Compound & Symmetry & Functional & Remark & Density of electronic states g(E) within roughly 0.2 eV on either side of the Fermi level [states/eV per atom] \\
\hline
Ga2AsSb & P4/nmm & r2SCAN & doubtful & 0.289 \\